DFT results

Task: estimate the r2SCAN+U result for monoclinic NaCuSO4F [C2/c].
Answer: heat of formation -1.77 eV per atom

Q: What does r2SCAN+U give for Cr8HfTi7F48 [I4/mmm]?
A: The density is 3.04 g/cm^3 and the decomposition energy (negative if stable) is 74 meV atom⁻¹.

Q: What does r2SCAN+rVV10 give for monoclinic Sn8HfPb7Te16 [C2/m]?
A: The net spin moment is 0.00 Bohr magnetons per atom.

Q: What does r2SCAN give for orthorhombic NiCs2As2 [Cmcm]?
A: The G is 10 GPa and the Young's modulus (Y) is 26 GPa.

Task: estimate the HSE06 result for NaGdO2 [R-3m].
Answer: calculated band gap 5.60 eV

Q: What does r2SCAN give for orthorhombic WVO4 [Pbcn] (remark: the magnetic order is undecided)?
A: The net spin moment is 0.00 Bohr magnetons per atom.

Task: estimate the r2SCAN result for rhombohedral MoF3 [R-3c].
Answer: G 19 GPa and Young's modulus (Y) 44 GPa

Q: What does r2SCAN give for hexagonal InMg2F [P63/mmc] (nonmagnetic calculation)?
A: The average volume per atom is 18.1 A^3/atom.

Task: estimate the PBEsol, quasi-harmonic to first order result for orthorhombic LaGe [Pnma].
Answer: α_L (directional mean, 300 K, PBEsol) 11.0 10⁻⁶/K, average linear thermal expansion coefficient from 300 to 1000 K calculated with PBEsol 11.4 10⁻⁶/K, average Grüneisen parameter at 300 K (PBEsol) 1.43 and PBEsol thermal pressure coefficient at 300 K 2.27 MPa/K

Q: What does r2SCAN give for monoclinic Zr2Hf2C3 [C2/c]?
A: The heat of formation is -0.96 eV per atom.

Q: What does r2SCAN give for S_i in tetragonal Hf4N5 [I4/m] (remark: with the framework broken)?
A: The single-atom sulfur binding energy in the host is -2.68 eV.

Q: What does r2SCAN give for monoclinic WTlCl6 [Cm]?
A: The largest atomic magnetic moment is 0.56 Bohr magnetons, the saturation magnetization is 0.00 T and the FM stabilisation energy against the most favourable competing order is -1 meV per magnetic atom.